Task: estimate the AMSET (on r2SCAN's bands) result for BiK3O4 (P-1).
Answer: electron mobility in the photodiode 11.9 cm2/V·s and hole mobility in the photodiode 0.5 cm2/V·s

Task: estimate the r2SCAN+DMFT at 600 K with no U on the anions result for Li3V2(HPO4)2(PO4)2 (P1).
Answer: photon energy at which an insulator's DMFT absorption coefficient reaches 5 μm⁻¹ 3.4 eV, α_sol (200 nm insulator film, DMFT) 9 %, DMFT absorption coefficient at 633 nm 0.3 per μm and reflectivity at 633 nm (DMFT) 9 %

Q: What does r²SCAN give for Pb3Ca7N2 (Cmmm)?
A: The net magnetization is 0.00 μB/atom.

Q: What does r2SCAN+rVV10 give for In4BiTe3 (R-3m)?
A: The net magnetization is 0.00 μB/atom.